Ta6W5Mo (Immm), (010) surface, 6.8 Å film
functional: DFT-PBEsol
surface energy σ: 3.2 J/m2

trigonal SrCd2As2 (P-3m1, trigonal)
functional: DFT-PBEsol
atomic volume: 25 Å3/atom

tetragonal MnFe3N4 (I-42m, tetragonal)
functional: PBEsol+DMFT
largest long-lived d-shell local moment in the paramagnetic state: 0.898 Bohr magnetons
instantaneous d-shell moment (maximum over sites): 2.131 Bohr magnetons

trigonal InGeTe3 (P-31m, trigonal), 2D sheet, 4 ML
functional: rVV10
remark: doubtful: the gap is so narrow that the bands may be inverted
orientationally averaged effective hole mass (harmonic average): 0.322 m0